Computed values

formula	symmetry	theory	shear modulus [GPa]	Young's modulus [GPa]
orthorhombic Cu2GeSeS2	Imm2	r2SCAN	34	89
rhombohedral CuLuO2	R-3m	r2SCAN	40	110
L21 MnCo2Sb	-	r2SCAN	89	230
orthorhombic Be2ZnSe3	Cmc21	r²SCAN+rVV10	45	113
Y3Ag3Al8	Immm	r2SCAN	55	136
Ag2GaTe3	Imm2	r²SCAN+rVV10	9	24
tetragonal Mg4RbP3	P4/mmm	r²SCAN+rVV10	20	50
monoclinic SnSbTe3	P21/m	r²SCAN+rVV10	11	30
cubic Ni7As	Fm-3m	r2SCAN	82	217
δ-Al3Pd2	-	r2SCAN	74	189
orthorhombic strontium orthoplumbate (Sr2PbO4)	Pbam	r2SCAN	49	128
rhombohedral LuSb3O6	R-3	r2SCAN	36	87
Ca3MnN3	Cmcm	r2SCAN	56	141
Sc4CoNi2	I4/mmm	r2SCAN	48	122
Sc4TaRu5	R-3m	r2SCAN	79	206
trigonal Mn2CuO6	P-31m	r²SCAN+U	76	199
perovskite TiYO3	-	r²SCAN+U	76	202
orthorhombic SnCdSbP	I212121	r²SCAN+rVV10	24	62
tetragonal Cu2CaO2	I41/amd	r²SCAN+U+rVV10	35	95
LiTiSe2	P-3m1	LDA	47	114
LiBeN	P21/c	r2SCAN	71	171
cubic Al4Ru3Ni	Im-3m	r2SCAN	126	315
rhombohedral Bi16Te3	R-3m	r²SCAN+rVV10	18	47
hexagonal barium gallate (BaGa2O4)	P63	r2SCAN	35	92
tetragonal Al3Fe11La6	I4cm	r2SCAN	25	66
MgAs2	I4122	r2SCAN	20	53
orthorhombic Al6Cu6Tb	Immm	r2SCAN	85	208
monoclinic Zr4AsTe5	C2/m	r2SCAN	19	46
rhombohedral Co3Mn4	R-3	r2SCAN	104	259
tetragonal Pd12Mn3Hf	P4/mmm	r2SCAN	63	168
trigonal Pd3Mg2Sb	P-3m1	r2SCAN	36	99
cubic yttrium ruthenate (Y2Ru2O7)	Fd-3m	r2SCAN	97	251